{"compound": "[SbCl₄(H₂O)]⁻(aq)", "system": "dist. sq. pyramidal, mult. = 1", "method": "B3LYP-D4/C-PCM with no outer waters", "min. bond length (Sb-Cl) [Å]": 2.447, "longest Sb–Cl bond length [Å]": 2.661, "r(Sb–O_water) [Å]": 2.708}